We ran r²SCAN+rVV10 on the ligand transfer F* + Zn(C2H5)2 → C2H5* + ZnF(C2H5), which hands C2H5 to a top Al atom (originally bonded to 2 O and 2 F) on fluorinated (0001)-oriented alpha-phase Al₂O₃, fluorine areal density 10.2×10¹⁴ cm⁻² (in-plane supercell area: 1.37 nm2) (remark: the starting site has a lower form) and found that its carbon-aluminum distance in the transition-state geometry, for the bond that forms is 2.01 Å, its zinc-fluorine distance in the transition-state geometry, for the bond that forms is 1.95 Å, its r(Zn-C) at the TS, bond broken is 2.40 Å, its r(F-Al) at the TS, bond broken is 1.77 Å and its lower bound on the imaginary frequency of the first-order saddle point is 32 1/cm.